DFT results

OSn (Pca21)
functional: HISS
calculated band-gap energy: 2.55 eV
lab value: OSn (P4/nmm): band gap = 0.7 eV

NbMo5W (Pm)
functional: DFT (PBEsol)
calculated band-gap energy: 0.00 eV

Mg3Ni4Ti (110) (P4/mmm), 4.2 Å film
functional: HSE06 hybrid DFT
calculated band-gap energy: 0.00 eV

O4SnZr (I41md)
functional: vdW-DF-C09
calculated band-gap energy: 2.14 eV

AsCdSbSn (010) (Cc), 17.9 Å film
functional: PBEsol+D3(BJ)
calculated band-gap energy: 0.29 eV

SnTe4Zr (110) (Imma), 8.4 Å film
functional: r2SCAN meta-GGA
remark: doubtful: the gap is so narrow that the bands may be crossed or inverted
calculated band-gap energy: 0.11 eV

Hf2In3Zr (010) (Cmmm), 19.7 Å film
functional: r2SCAN meta-GGA
calculated band-gap energy: 0.00 eV

Th2Al2C3 (Pnnm), (010) surface, 17.3 Å film
functional: DFT (PBEsol)
calculated band-gap energy: 0.00 eV

Co2CuF8Sr (Cmmm)
functional: HISS
calculated band-gap energy: 4.36 eV

Tl2TiO3 (Pnma), (100) surface, 6.3 Å film
functional: DFT (PBEsol)
remark: doubtful: the cells may differ in a second way, such as a distortion that only some of them made, so their differences needn't come from the stated change
calculated band-gap energy: 2.66 eV

Bi3GaO6 (001) (P21/c), 4.1 Å film
functional: HSE06 hybrid DFT
remark: doubtful: the cell's symmetry or starting geometry may have kept it from a lower structure
calculated band-gap energy: 2.74 eV

ordered BaAs1.5P1.5 (Cm)
functional: mBEEF
calculated band-gap energy: 1.05 eV

Se2V (R3m), nanosheet, 1 layer
functional: DFT-LDA
calculated band-gap energy: 0.00 eV

GaTi3Zn2 (110) (P4/mmm), 4.0 Å film
functional: HISS+SOC
calculated band-gap energy: 0.00 eV

CoLaP2Pd, film, in (110) orientation,, about 8 Å thick ({100} on the underlying tetragonal axes)
functional: DFT (PBEsol)
calculated band-gap energy: 0.00 eV

AgBiF4 (P4/mmm), (101) surface, 9.8 Å film
functional: r2SCAN meta-GGA
calculated band-gap energy: 2.48 eV

FLuO (R-3m)
functional: DD-RSH-CAM+SOC
calculated band-gap energy: 8.79 eV

Ge4ScTi (010) (Amm2), 9.3 Å film
functional: HSE06 hybrid DFT
calculated band-gap energy: 0.00 eV

VIr8Ni2 (C2/m), (100) surface, 19.5 Å film
functional: HSE06 hybrid DFT
calculated band-gap energy: 0.00 eV

Mg3La3Au2In (P-62m), (10-10) surface, 6.5 Å film
functional: r2SCAN+SOC
calculated band-gap energy: 0.00 eV

Sc3SiSe2 (C2/c), (010) surface, 5.7 Å film
functional: r2SCAN meta-GGA
calculated band-gap energy: 0.00 eV

Pb2O3 (P21/c), (001) surface, 14.4 Å film
functional: HISS
calculated band-gap energy: 2.35 eV

IrNaS2 (11-20) (P-3m1), 3.6 Å film
functional: r2SCAN meta-GGA
calculated band-gap energy: 0.00 eV

ordered Sn0.5Ge0.25Si0.25 (I-42d)
functional: HISS
calculated band-gap energy: 0.95 eV